We ran r²SCAN on CFSr (C2/m) and found that its ΔE_f is -2.18 eV/atom.